ωB97M(2)//PBE0-D3(BJ) gives the gas-phase reaction cymene → cyclo[C(C(CH3)2)CHCHC(CH3)CHCH] + H (cymene: p-cymene) (remark: not checked against measurements) a reaction enthalpy at 298 K of 366.9 kJ/mol. PW6B95-D3(BJ)//ωB97X-D3(BJ) gives the gas-phase abstraction Co(acac)2 + H → Co(CH3C(O)CHC(CH2)O)(acac) + H2 (acac: acetylacetonate) (remark: the same calculation in ωB97M-V missed its lab check on transition metals' reaction enthalpies) a reaction enthalpy at 298 K of -45.3 kJ/mol. r2SCAN-D4//ωB97X-D3(BJ) predicts that the gas-phase protolysis Al(CH3CH(CH3)O)(CH3)2 + HI → Al(CH3)2I + CH3CH(CH3)OH has a reaction enthalpy at 298 K of -13.5 kJ/mol. ωB97M(2)//PBE0-D3(BJ) gives the gas-phase reaction MgCp2 + NH3 → MgCp(NH2) + CpH (remark: not checked against measurements) a reaction enthalpy at 298 K of 97.5 kJ/mol. PBE0-D3(BJ)//ωB97X-D3(BJ) (ωB97X-V for some structures) predicts that the bimolecular oxidative-addition reaction between Ru(C$_{6}$H$_{6}$)(g) and SiH$_{2}$Cl$_{2}$(g) producing RuH(SiHCl$_{2}$)(C$_{6}$H$_{6}$)(g) (remark: the same calculation in ωB97M-V missed its lab check on transition metals' reaction enthalpies) has a reaction enthalpy at 298 K of -247.2 kJ/mol. ωB97M-V//PBE0-D3(BJ) predicts that the gas-phase reaction CH3CH(CH3)NCHCHNH → CH3CHNCHCHNH + CH3 has a reaction enthalpy at 298 K of 298.9 kJ/mol. ωB97M-V//PBE0-D3(BJ) gives the gas-phase reaction RuCpEt(CO)2 + H2O → RuCp(OH)(CO)2 + C2H6 (remark: not checked against measurements) a reaction enthalpy at 298 K of 23.6 kJ/mol, a Gibbs energy of reaction at 298 K and 1 bar of 21 kJ/mol, a Gibbs energy of reaction at 500 K and 1 bar of 18 kJ/mol and a Gibbs energy of reaction at 700 K and 1 bar of 16 kJ/mol. PBE0-D3(BJ) gives the gas-phase reaction GeH3(OiPr) → GeH2 + iPrOH (remark: not checked against measurements) a reaction enthalpy at 298 K of 172.3 kJ/mol and a reaction entropy at 298 K and 1 bar of 157 J/(mol K).